Simulation summary

| crystal | space group | system | theory | calculated band gap [eV] |
|---|---|---|---|---|
| Sn4S5Se3 | - | sheet | WC | 0.91 |
| Cs2Zn3N2S | P6/mmm | - | HSE06@PBE | 0.99 |
| Ge1 O7 Sc2 Si1 | Cm | - | hybrid DFT (HSE06) | 6.59 |
| Se3 W1 | P4/ncc | - | PBE0 | 1.77 |